Simulation summary

compound, symmetry, system, theory, surface energy σ [J m⁻²]
SrGa2P4O14, P-1, "(112) surface, terminated by half a layer of O over O", r2SCAN, 0.82
SrPdIn intermetallic, Pnma, "(101) surface, terminated by SrPd over Sr", r2SCAN, 0.65
CsMoO11N3, C2, "(10-1) surface, terminated by 2 O over O (out of ON), ON, N (out of ON) and O", r2SCAN, 0.10
titanium niobium nitride (TiNbN2), P4/mmm, "(110) surface, terminated by TiNbN2 over TiNbN2", r2SCAN, 1.31
cobalt germanide (CoGe), Pnma, "(001) surface, terminated by Ge over Co", r2SCAN, 2.04
NbO2, I41/a, "(110) surface, ending in O over O and Nb", r2SCAN, 1.11
scandium titanium nitride (Sc5TiN6), C2/m, "(131) surface, terminated by Sc5TiN6 over Sc5TiN6", r2SCAN, 1.38
lutetium copper silicide (Lu3Cu4Si4), Immm, "(100) surface, terminated by Lu3Cu4Si4 over Lu3Cu4Si4", r2SCAN, 1.91
Ag2InSbS4, Pmn21, "(100) surface, ending in Ag over S", r2SCAN+rVV10, 0.59
Mo9Se11, P63/m, "(10-10) surface, ending in Se over 2 Se", r2SCAN, 0.27
barium bismuth oxide (Ba6Bi3O), Cmc2_1, "(010) surface, terminated by 2 Ba over Ba", r2SCAN+rVV10, 0.63
tin fluoride (SnF4), I4_1/amd, "(100) surface, terminated by F over SnF2", r2SCAN, 0.28
La2Ni3Ru intermetallic, R-3m, "(01-12) surface, terminated by half a layer of Ni over La", r2SCAN, 1.32
Sc4AsTe4, C2/m, "(101) surface, ending in ScTe2 (out of Sc4AsTe4) over Sc3AsTe2 (out of Sc4AsTe4) and Sc4AsTe4", r2SCAN+rVV10, 0.70
A15 Nb3Pt, Pm-3n, "(110) surface, ending in half a plane of Nb over Nb and Pt", r2SCAN, 2.73
Mg8IrAu2 intermetallic, C2/m, "(100) surface, terminated by MgAu over Mg", r2SCAN, 1.01